Al-for-Ge substitution in suspended single-layer GeSe with puckered (phosphorene-like) structure / HSE06 (remark: a lower bound, as the guest's own compounds aren't counted; not checked against measurements) / formation energy when neutral (Ge-rich, with Al from fcc Al): -0.60 eV / formation energy when neutral (Se-rich, with Al from fcc Al): -0.96 eV
amorphous ternary oxide containing indium and zinc in a mole ratio of 1 to 3, O atom (bonded to 4 Zn; 3.39 Å from the defect) at an O vacancy holding one H (charge -1; as H on metal; the missing O was bonded to 2 In and 2 Zn; nearest metals Zn at 2.1 Å, In at 2.2 Å, In at 2.3 Å, Zn at 2.8 Å and Zn at 3.0 Å) / LAK on r2SCAN geometries (remark: such values missed their lab check; a learned potential made the glass; it may ionize in a larger cell; metals trap two of the electrons, and in HSE06 such forms are almost never as stable as charge +1) / quadrupole coupling C_Q of ¹⁷O: 2.43 MHz
gas-phase dipolar dissociation e⁻ + Cr(CO)5(OH2) → Cr(CO)5⁻ + H2O⁺ + e⁻ / r2SCAN-D4//ωB97X-D3(BJ) (remark: not checked against measurements) / thermochemical threshold energy at 0 K: 10.76 eV
amorphous Ga-Zn oxide (Ga:Zn = 1:5), O atom (bonded to 3 Zn; to 4 Zn without the defect; 2.69 Å from the defect) at an O vacancy (charge 0; the missing O was bonded to 4 Zn; nearest metals Zn at 1.6 Å, Zn at 1.7 Å, Zn at 1.9 Å, Zn at 2.4 Å and Zn at 3.1 Å) / r2SCAN (remark: such values missed their lab check; a learned potential made the glass) / quadrupole coupling C_Q of ¹⁷O: 3.31 MHz / field-gradient asymmetry η: 0.73
amorphous In-Ga-Zn oxide (In:Ga:Zn = 1:2:1), O atom (bonded to 2 In, 1 Ga and 1 Zn; to 2 In and 2 Ga without the defect; 3.62 Å from the defect) at an O vacancy (charge 0; the missing O was bonded to 1 In, 1 Ga and 1 Zn; nearest metals Ga at 1.7 Å, Zn at 1.7 Å, In at 2.9 Å, Ga at 3.1 Å and Ga at 3.2 Å) / r2SCAN (remark: such values missed their lab check; a learned potential made the glass; includes a lasting rearrangement of the glass) / quadrupole coupling C_Q of ¹⁷O: -2.50 MHz / field-gradient asymmetry η: 0.22
aqueous cleavage of the Si-Br bond of Si(SiH3)3-Br (a cluster model of silicon after a halogen's etch) by HO2⁻ (keeping its O-O bond), associative pathway, 3 additional explicit waters, etchant concentration 1 mol/L / B3LYP-D4/C-PCM (remark: this method missed its lab check; rough, as its top isn't a saddle) / Gibbs energy rise at 25 °C (between the two points that set ωB97M-V's barrier): 26.9 kJ/mol
MoO2Br2(a) → MoOBr2(a) + O(a) on the Mo(110) surface with a preadsorbed aluminum density of 14.3 atoms/nm², supercell area of 1.12 nm² / harmonic transition-state theory on r2SCAN+rVV10//rev-vdW-DF2 (remark: the same calculation in rev-vdW-DF2 missed its lab check on clean surfaces' barriers; an adsorbed state may be short-lived; it may split as it lands; the barrier may be far too high, as the top wasn't joined to the reactant; no saddle, as the path falls straight to the products; may be too fast, as any rise to the separated fragments isn't counted) / log10 of the forward rate constant in s⁻¹ (200 °C): 3.5 / log10 of the forward rate constant in s⁻¹ (300 °C): 5.1 / log10 of the forward rate constant in s⁻¹ (400 °C): 6.2
HfSiO4 (I41/amd), vacancy of Si, charge +2, spin 2, about Cs symmetry, nucleus: O with 1 O at 1.32 Å and 2 Hf at 2.27 to 2.81 Å, 5.44 Å from the atom with the most spin / r2SCAN on HSE06 geometries (remark: a lower, rearranged state exists; the state is in doubt) / quadrupole coupling eQVzz/h of ¹⁷O: -13.4 MHz / net spin on the atom (in its Voronoi cell): 0.491 electrons
Mg3CdTe4 (P-43m, No. 215), substitutional Li impurity at the Mg site, ordered alloy / r2SCAN+rVV10 with HSE06 band edges + a polaron self-interaction correction (remark: spin-orbit coupling matters here, and is left out; a charge may not be stable; the host's gap may be too narrow; this method missed its lab check) / transition level above valence band (0/-1): 0.58 eV / transition level below conduction band (0/-1): 2.18 eV
HfN (hafnium mononitride) (Fm-3m, No. 225), C trapped at a vacancy of Hf, C with 1 NN N, host N off-site, incl. E_f(V_Hf), relative to diamond and pure Hf / PBEsol on rescaled r2SCAN geometries (remark: not checked against measurements) / solution energy (without zero-point energy): 5.65 eV
amorphous ternary oxide containing indium and gallium in a mole ratio of 2 to 1, Ga atom (bonded to 4 O at 1.83 to 1.89 Å), pristine structure from quench run 7 / r2SCAN (remark: such values missed their lab check; a learned potential made the glass; the sign means little, as η is near 1) / quadrupole coupling C_Q of ⁷¹Ga: 13.5 MHz / field-gradient asymmetry η: 0.90
β-Si3N4 (P63/m), B on Si's site next to O on N's site, on the N site with 3 Si neighbours at a mean 1.74 Å, net spin 1 μB at charge -1 and 0 μB at charge -2, in a metastable form at charge -2 / HSE06 (remark: one charge is never the lowest (negative U); the pair isn't bound at some charges; such energies were too low in their lab check) / vertical photoionization energy (electron release from charge -2): 2.38 eV / vertical emission energy if radiative (hole capture at charge -2): 3.39 eV